According to a mean-field microkinetic model on r2SCAN+rVV10//rev-vdW-DF2 (worse than guessing on published processes), thermal ALD of CoSi2 on Co/Si-terminated CoSi2(110) using Co(CH2CHCH2)(CO)3, SiHCl3 and H2 in sequence (doses: 10 Pa for 2 s then 100 Pa for 10 s then 100 Pa for 10 s, with 5 s purges) (remark: this model missed its lab check; the model has no sink for the precursor's carbon, so any that stays limits growth; some by-products' volatility is assumed; self-limited growth, off the film's composition, with solid C favoured) has a net GPC (Co, 400 °C) of 0.70 atoms/nm² and a net GPC (Si, 400 °C) of 0.69 atoms/nm².